DFT results

Task: estimate the HSE06 result for a (100) slab of Cs3VO2S2 in Imm2 (9.8 Å thick film).
Answer: EA 2.07 eV

Task: estimate the PBEsol+DMFT result for a Zn-for-Cu substitution in ZrRhCuSi2 in I-4m2 (1 out of 5).
Answer: maximum long-time d-shell magnetic moment in the paramagnetic phase 0.052 μB and largest instantaneous d-electron local moment 1.131 μB

Q: What does PBEsol give for a thin film exposing the (10-10) face of MgScCu2 (slab thickness of about 11 Å, indexed in the ordered cell, Cu atoms nearest the surface replaced with Au)?
A: The N(E) within ~0.2 eV of EF is 0.721 states/eV per atom.

Q: What does r²SCAN give for Sc5PtAu4 in P4/mmm (remark: doubtful: the k-mesh, or the interpolation on it, may be too coarse)?
A: The lattice constant a is 3.351 Å and the lattice parameter c is 16.96 Å.

Task: estimate the r²SCAN result for a neutral As vacancy in Cs2AuAs in Cmcm (32-atom supercell) (remark: doubtful: the moment doesn't fit the electron count, so bands are partly filled on this k-mesh).
Answer: total spin magnetic moment of the cell 0.695 μB and largest local magnetic moment (spin contribution) 0.032 μB

Q: What does r2SCAN+D4 give for a (11-20) slab of SrZnOTe in P6_3mc (4.2 Å thick film)?
A: The ionization energy is 5.07 eV.

Q: What does r2SCAN+SOC give for a (110) slab of Sc2Cu2Sn in Cmmm (11.8 Å thick film)?
A: The surface energy per unit area is 1.56 J/m².

Task: estimate the r²SCAN result for a Si-for-N substitution in Al2NAs in P3m1 (1 out of 9).
Answer: lattice constant a 3.571 Å, lattice parameter c 5.990 Å, average distance from the dopant site to its 4 nearest neighbors 2.403 Å and ΔV_atom/V_atom 3.854 %

Task: estimate the MS1 result for a (001) slab of silver antimony disulfide in P2/c (10.8 Å thick film).
Answer: ionization energy 5.46 eV

Task: estimate the MACE-MPA-0 (machine-learned potential) result for ordered GaP0.6As0.4 in Imm2.
Answer: enthalpy of formation -0.40 eV per atom

Task: estimate the PBEsol result for a F-for-O substitution (next to 3 Ir) in TiIr3O8 in R-3 (1 out of 16).
Answer: N(E) within ~0.4 eV of EF 0.469 states/eV per atom

Task: estimate the r²SCAN result for a (10-10) slab of Mg2MnPd3 in P-3m1 (3.8 Å thick film) (remark: not the ground state).
Answer: work function φ 3.98 eV

Q: What does r2SCAN+SOC give for a neutral U vacancy in fluorite uranium(IV) oxide (24-atom supercell)?
A: The total spin magnetic moment of the cell is 9.143 μB, the largest local magnetic moment (spin contribution) is 1.449 μB and the largest orbital moment magnitude on any atom is 0.979 μB.

Task: estimate the SCAN result for Co2HfSi2 in I4/mmm.
Answer: N(E) within ~0.4 eV of EF 0.455 states/eV per atom

Q: What does HISS give for a F-for-Cl substitution in a sheet of CdClI (1 out of 12) (remark: doubtful)?
A: The ionization energy is 7.39 eV.

Task: estimate the PBEsol result for a Zn-for-B substitution (site 2 of 5) in Al2B5N7 in R3m (dopant: Zn, 20%) (remark: doubtful).
Answer: total spin magnetic moment of the cell 0.252 μB and largest local magnetic moment (spin contribution) 0.131 μB